Calculated properties

Ti3SnSi4S16 in I-4m2 / PBE+D3(BJ) / conduction-band effective mass: 0.59 m_0
HfSe2 in P21/c, (001) surface, 6.5 Å film / r²SCAN / conduction band minimum below the vacuum level: 4.88 eV